At the r2SCAN level, O interstitial in amorphous In-Ga-Zn-O (In:Ga:Zn = 2:1:2) (charge 0, as a peroxide ion, with O bonded to Ga at 2.12 Å, In at 2.23 Å, and O bonded to Ga at 1.94 Å, Zn at 1.97 Å) (remark: a learned potential made the glass) shows an interatomic distance in the O–O bond of 1.496 Å, a harmonic wavenumber of the highest localised defect vibration (host immobilised) of 852 cm⁻¹ and a mean QTAIM charge of those O atoms of -0.73 e.
At the ωB97M-V/SMD//B3LYP-D4 level, the GeH(GeH₃)₂-H + ClO⁻ reaction (aqueous Ge–H oxidation, Ge cluster model) (concerted oxidation with 3 additional explicit waters, etchant concentration 1 mol L⁻¹) (remark: this method missed its lab check; B3LYP-D4 and ωB97M-V disagree, so the saddle may be misplaced; ωB97M-V's barriers for Ge and SiGe are far above those from measured etch rates) shows a gas-phase electronic energy component of the Gibbs free energy of activation at 25 °C of 63.9 kJ mol⁻¹, an implicit solvation contribution to the free energy barrier at 25 °C of 2.3 kJ mol⁻¹, a zero-point energy contribution to the Gibbs free energy of activation at 25 °C of 3.8 kJ mol⁻¹, a thermal enthalpy part of the Gibbs energy barrier at 25 °C of -2.1 kJ mol⁻¹ and an entropic component of the activation free energy (−TΔS, 25 °C) of 60.9 kJ mol⁻¹.
According to r²SCAN+rVV10, a substrate-free ZrO₂ film 6 cation layers thick, cut parallel to the (001) plane of the monoclinic P21/c crystal (surface cell: 1 × 2, adsorbates: none) (remark: not checked against measurements) has an effective coordination number in cation layer 1 from the surface, averaged over both faces of 4.9, an effective coordination number in cation layer 2 from the surface, averaged over both faces of 6.5 and an effective coordination number in cation layer 3 from the surface, averaged over both faces of 6.7.
At the r²SCAN-D4//ωB97X-D3(BJ) level, the gas-phase dissociative electron attachment e⁻ + GeF(dmamp) → GeF + dmamp⁻ (dmamp: 1-dimethylamino-2-methyl-2-propoxo) (remark: not checked against measurements) shows a thermochemical reaction threshold ΔE(0 K) of 2.76 eV.
At the harmonic transition-state theory on optB88-vdW//rev-vdW-DF2 level, CHCC(C)CC* → CCCC* + CHC* on Ru(101̄1) (remark: the same calculation in rev-vdW-DF2 missed its lab check on barriers) shows a lg(k_fwd/s⁻¹) at 200 °C of 3.4, a lg(k_fwd/s⁻¹) at 300 °C of 5.2, a lg(k_fwd/s⁻¹) at 400 °C of 6.4 and a 300 °C reverse rate constant per site at unit coverages, log10(k/s⁻¹) of 1.6.
According to LC-ωPBE, an As dangling bond (backed by three Ga) near the interface of HfO2 on GaAs(110) (1.3 Å into the GaAs from interface 1, the upper (110) face of GaAs against HfO2, total charge 0, reaction: As• + H2 → As-H + H) (remark: one path at one site in one model; the released atom ends up bonded, not free; an end point may not be fully relaxed; not checked against measurements) has an energy of the transition state relative to the neutral passivated site alone and a free H atom of -0.32 eV and an energy of the final state relative to the neutral passivated site alone and a free H atom of -0.51 eV.
At the rev-vdW-DF2 level, CuCp adsorbed on Cu(111) (remark: this method missed its lab check) shows a formation energy referenced to solid Cu and gas-phase CH₄ and H₂ of 5.83 eV.
At the r²SCAN + a Boltzmann size-effect model level, L12 TiIr3 [Pm-3m] ((001) top surface, current in that plane and perpendicular to [100], single crystal with fully diffuse surfaces) (remark: not checked against measurements; its bulk resistivity comes from a calculation that missed its lab check) shows a square-wire resistivity at 295 K and 5 nm linewidth of 30.8 μΩ cm, a square-wire resistivity at 295 K and 10 nm linewidth of 21.7 μΩ cm and a square-wire resistivity at 295 K and 20 nm linewidth of 17.1 μΩ cm.
At the r²SCAN on HSE06 geometries level, a nearest-neighbor V_Al–V_O pair in θ-Al₂O₃ (spin-3/2 complex with net charge +2 and nearly Cs symmetry, on the aluminum and oxygen sites with 4 O and 3 Al neighbors at mean distances of 1.77 and 1.83 Å respectively) (remark: the ground state is unsure) shows a summed spin population Σρ(Al) of -0.06 electrons and a summed spin population Σρ(O) of 3.06 electrons.
According to r²SCAN+rVV10 with HSE06 band edges, B on Se's site in cristobalite-like GeSe2 [I-42d] has a (-1/-3) CTL above the VBM of 1.88 eV and a (-1/-3) CTL below the CBM of 0.50 eV.
According to r²SCAN-D4//ωB97X-D3(BJ), the gas-phase dissociative electron attachment e⁻ + POI2 → POI⁻ + I (remark: not checked against measurements) has a thermochemical reaction threshold ΔE(0 K) of -0.95 eV.
According to LAK on r²SCAN geometries, an H atom (neighbours Ga at 1.64 Å (which has 3 O), Ga at 1.97 Å (3 O); nearest O at 2.78 and 2.81 Å) at an O vacancy holding one H (charge 0; as H on metal; the missing O was bonded to 3 Ga; nearest metals Ga at 1.8 Å, Ga at 1.8 Å, Ga at 2.0 Å, Ga at 3.5 Å and Zn at 3.5 Å) in amorphous mixed oxide of indium, gallium and zinc in the atomic proportions 1:3:2 (remark: a learned potential made the glass; it may ionize in a larger cell; this form is never the stable one in HSE06) has a s-orbital spin population in the atom's PAW sphere of 0.018 electrons.
According to B2GP-PLYP-D3(BJ)//ωB97X-D3(BJ), the gas-phase dissociative electron attachment e⁻ + Te(SiMe3)F → TeF⁻ + SiMe3 (remark: not checked against measurements) has a thermochemical reaction threshold ΔE(0 K) of 0.77 eV.
At the optB88-vdW//r²SCAN+rVV10 level, the reaction Ru(tmm)(CO)3 → Ru(tmm)(CO)2* + CO (Ru(tmm)(CO)3 = tricarbonyl(trimethylenemethane)ruthenium) at a full inhibitor layer of bis(dimethylamino)dimethylsilane (bound by SiMe2(NMe2)2 + H* → SiC4H12N* + C2H7N; 1.4 per nm²), less one molecule per cell, on Cu₂O(100) with 5.6×10¹⁴ cm⁻² bridging OH (copper native oxide model) (1.43 nm² supercell) (remark: not checked against measurements; an unconfirmed saddle) shows a ΔETS (vs. separated reactants) of 0.46 eV, an energy barrier with respect to the adsorbed state of 1.27 eV and a transition-state destabilization by the inhibitor (positive if raised), inhibited minus uninhibited surface at their respective best sites of -0.21 eV.
According to B2GP-PLYP-D3(BJ)//ωB97X-D3(BJ), F atom loss from gaseous SeOF₃ to form SeOF₂ (remark: not checked against measurements) has a bond dissociation energy (BDE) at 0 K of 0.73 eV.
According to r2SCAN, F on O's site in amorphous In2O3 (at an O site originally bonded to In at 2.09 Å, In at 2.14 Å, In at 2.21 Å, In at 2.27 Å, Fermi level at the conduction band minimum, against ½F2 and ½O2) (remark: a learned potential made the glass; not checked against measurements; one site in one model) has a formation energy of the defect in the +1 charge state of -1.70 eV.
At the HSE06 level, Be_W in tungstenite (WS₂) [P6₃/mmc] (remark: a lower state may be missing) shows a lower limit of the stable charge states of -2 e.
According to r²SCAN+rVV10, the etch step (*O)SiF3 + CF4(g) → *OCF3 + SiF4(g) (CF4 breaking the last Si-O back bond; once the site has reacted with 2 HF) on amorphous SiO2 with 4.1 OH per nm² (at the Si that starts bonded to F at 1.56, F at 1.57, F at 1.57 and O at 1.60 Å, whose 1.60 Å bond breaks, 1.45 nm² cell) (remark: not checked against measurements; one patch of a glass that a learned potential made; one site of one small amorphous model; the surface is metastable, as it has a lower form) has an initial-state adsorption energy Ead (negative for binding) of -0.31 eV, a ΣE(isolated products) − ΣE(isolated reactants) of 0.13 eV, a reaction energy from separated reactants to separated products at the most favorable site found of -0.04 eV and a relative energy of the adsorbed product state (separated reactants = 0) of -0.22 eV.
At the scalar-relativistic r²SCAN level, an isolated neutral Ga–Br atom pair (spin treatment: unrestricted, state: lowest found) shows a number of excess majority-spin electrons at a distance of 2 Å of 0.00.
According to r²SCAN+rVV10, P42/nmc-phase Hf₀.₅Zr₀.₅O₂ whose cation sites are 6.25% Be and whose O sites are 3.12% vacant, the vacancies compensating the dopant (fully relaxed Hf₁₅Zr₁₅Be₂O₆₂ supercell, one special quasi-random structure) has an average volume per cation of 32.94 Å^3.
At the HSE06 on r²SCAN geometries level, the Ge primary knock-on atom (PKA) in SiGe [F4̄3m] (17.2 eV PKA bonded to 4 Si, 144-atom supercell, 0 K, recoil along [-0.08 -1 -0.75], 33° from the direction to a bonded neighbor, impact parameter 0.6 Å relative to the Ge atom 3.9 Å ahead, single trajectory) (remark: not checked against measurements) shows an excess energy of the relaxed damaged cell over the undamaged cell of 3.02 eV.
At the ωB97X-D3(BJ) level, gaseous SiMe(NMe2)2⁺ (singlet, cation of: bis(dimethylamido)(methyl)silicon) shows a r(Si-C) (center to ligand) of 1.833 Å, a r(Si-N) (center to ligand) of 1.656 Å, a C-Si-N bond angle (min.) of 119 °, a ∠(C–Si–N)_max of 121 ° and an angle N-Si-N of 121 °.
At the HSE06-D3(BJ)//r²SCAN+rVV10 level, the etch step (*N)2(*NH)SnF + HF(g) → (*N)2SnF2···*NH2 (HF adding across the Sn-N back bond (to *NH); Sn in place of the reacting Si atom) on NH₂/NH-terminated β-Si₃N₄(0001) (6.0 NH₂/nm², 6.0 NH/nm²) (1.50 nm² surface cell) (remark: the saddle may be that of another motion) shows a calculated transition-state bandgap of the thin slab with surface states of 4.40 eV.
According to r²SCAN+rVV10 + harmonic transition-state theory on rescaled r²SCAN geometries and vibrations, Fᵢ diffusion in Ni₃Al [Pm3̄m] (at 1 bar F₂, assuming a dilute solution and no compound formation) (remark: not checked against measurements; run without spin, though r2SCAN would give the crystal moments) has a common logarithm of the permeability coefficient in atoms per metre per second at 100 °C of 1.4, a common logarithm of the permeability coefficient in atoms per metre per second at 400 °C of 8.9 and a common logarithm of the permeability coefficient in atoms per metre per second at 800 °C of 12.3.